Simulation summary

1. Co3InSnS2 (R-3m), +1.5% shear strain between [11-20] and [0001]: PBEsol energy relative to the unstrained structure 0.666 meV/atom, tangential stress 0.923 GPa